Simulation summary

Crystal; System; Method; Remark; Phonon heat conductivity for 1 × 10²¹ defects per cubic centimeter at 300 K [W/m-K]
4H-CSi; Na at the C position, 4H, Na on the C(h) site, off-center (interstitial–vacancy-like), q = +2, 1 unpaired electron, no free-carrier scattering, direction-averaged; HSE06 (partly with r²SCAN force constants) + T-matrix and Boltzmann transport; "the same calculation in r2SCAN missed its lab check on dopants that give free carriers; the defect's scattering is probably a little low; leaves out scattering by the defect's spin or reorientation; may not be converged in the phonon mesh; rough, as it's largely extrapolated to long waves; from a small supercell, whose images affect the defect strongly; rough, as a distortion around the defect is nearly unstable"; 46.4